C15H15O2RuS in P-1 by r2SCAN+rVV10 => formation enthalpy -0.14 eV/atom